Simulation summary

crystal; case; method; remark; result
free pair of neutral bromine and bismuth atoms; lowest-energy state found, zero impact parameter, as a function of c.m. collision energy; scalar-relativistic r2SCAN; not checked against measurements; "distance of closest approach r_0 at E = 300 eV 0.971 Å; distance of closest approach r_0 at E = 1000 eV 0.719 Å; distance of closest approach r_0 at E = 3000 eV 0.522 Å"
an isolated pair of neutral S and Os atoms; lowest electronic state found, head-on collision, by centre-of-mass energy; scalar-relativistic CCSD(T); "not checked against measurements; lacks spin-orbit coupling, which matters here"; "distance of closest approach r_0 at E = 1 eV 1.623 Å; distance of closest approach r_0 at E = 3 eV 1.567 Å; distance of closest approach r_0 at E = 10 eV 1.450 Å; distance of closest approach r_0 at E = 30 eV 1.279 Å; distance of closest approach r_0 at E = 100 eV 1.046 Å"
free pair of neutral vanadium and cobalt atoms; lowest-energy state found, zero impact parameter, as a function of c.m. collision energy; scalar-relativistic PBE0; not checked against measurements; "distance of closest approach r_0 at E = 1 eV 1.532 Å; distance of closest approach r_0 at E = 3 eV 1.423 Å; distance of closest approach r_0 at E = 10 eV 1.269 Å; distance of closest approach r_0 at E = 30 eV 1.103 Å; distance of closest approach r_0 at E = 100 eV 0.890 Å; distance of closest approach r_0 at E = 300 eV 0.693 Å"
an isolated pair of neutral Tc and Ir atoms; lowest electronic state found, head-on collision, by centre-of-mass energy; scalar-relativistic Hartree-Fock; not checked against measurements; "distance of closest approach r_0 at E = 300 eV 0.957 Å; distance of closest approach r_0 at E = 1000 eV 0.727 Å; distance of closest approach r_0 at E = 3000 eV 0.533 Å"